First-principles data

compound, space group, case, theory, remark, result
Cu2MgSiSe3S, Cm, -, r²SCANh, -, theoretical bandgap 2.18 eV
Ta3Ga2N, P4132, (110) surface plane, r2SCAN, -, meta-GGA (r2SCAN) adsorption energy for *O -2.78 eV
AgHg4Cd6InTe6Se6, P1, spin polarisation off, r²SCAN+rVV10, -, formation energy per atom -0.43 eV/atom
Ni2Ga2Al, P-3m1, -, r2SCAN, -, magnetic moment 0.00 μB/atom
rock-salt hafnium(III) nitride, Fm-3m, H(i), r2SCAN, -, binding energy (BE) of one additional H atom -1.46 eV; excess volume of the cell with one added H atom over the pristine cell 3.2 Å³; change in total cell magnetisation on addition of one hydrogen atom 0.00 μ_B
Cs2K2Mg3F10, I4/mmm, -, HSE06, -, theoretical bandgap 8.62 eV
TiSi6(BH4)4F24, C2, -, HSE06, -, theoretical bandgap 4.66 eV
LiNi4O8, C2/m, -, r²SCAN+U, the magnetic order is undecided, largest atom-resolved magnetic moment 0.96 μ_B; μ_0M 0.09 T; min(E_non-FM) − E_FM 1 meV per magnetic atom